Simulation summary

Formula & Space group & Case & Functional & Result \\
\hline
monoclinic V-Cu compound VCu & P21/m, No. 11 & - & DFT-LDA & density of states within about 0.2 eV of the Fermi level 0.912 states/eV per atom \\
tetragonal tungsten niobium antimonide (W2NbSb) & P42/mmc, No. 131 & - & SOGGA11 & density of states within about 0.2 eV of the Fermi level 0.531 states/eV per atom \\
cubic V-Ru-Ag-Zn compound VRuAgZn & F-43m, No. 216 & constrained to the VRuRhZn lattice & optB88-vdW & density of states within about 0.2 eV of the Fermi level 0.954 states/eV per atom; mean Fermi velocity 2.905 10⁵ m/s; spin polarisation near the Fermi level 26.32 %; largest spin moment on one atom 0.948 μB \\
tetragonal Co-Ni-Ga compound CoNi2Ga & P4/mmm, No. 123 & -3% uniaxial strain parallel to [001] & OFR2 & density of states within about 0.2 eV of the Fermi level 0.787 states/eV per atom; mean Fermi velocity 2.285 10⁵ m/s; spin polarisation near the Fermi level -71.87 %; largest spin moment on one atom 1.571 μB; energy relative to the unstrained cell 3.662 meV/atom; uniaxial stress, positive in tension -3.410 GPa \\
Sr2HfZrP4 & P2/m & - & PBEsol+SOC & density of states within about 0.2 eV of the Fermi level 0.152 states/eV per atom \\
tetragonal Ru-Rh-Al compound Ru2Rh3Al5 & P4/mmm, No. 123 & - & vdW-DF3-opt2 & density of states within about 0.2 eV of the Fermi level 0.322 states/eV per atom \\
orthorhombic W-V compound W3V & Cmcm, No. 63 & constrained to the Nb3V lattice & GGA-PBEsol & density of states within about 0.2 eV of the Fermi level 0.430 states/eV per atom \\
fluorite-type Al2Au & - & - & vdW-DF & density of states within about 0.2 eV of the Fermi level 0.316 states/eV per atom; mean Fermi velocity 10.99 10⁵ m/s \\
rhombohedral Al4N2PAs & R3m, No. 160 & - & MS-PBEl & density of states within about 0.2 eV of the Fermi level 0.082 states/eV per atom \\
tetragonal Cu2CaGeSi & I4mm, No. 107 & - & HSE & density of states within about 0.2 eV of the Fermi level 0.262 states/eV per atom \\
half-Heusler PtMgSb & - & under biaxial strain of +0.5% in the (110) plane & HSE & density of states within about 0.2 eV of the Fermi level 0.350 states/eV per atom; mean Fermi velocity 9.482 10⁵ m/s; energy relative to the unstrained cell 0.446 meV/atom; mean in-plane stress, positive in tension 0.773 GPa \\
IrPtSi2 & Pmc21 & - & r²SCAN & density of states within about 0.2 eV of the Fermi level 0.131 states/eV per atom \\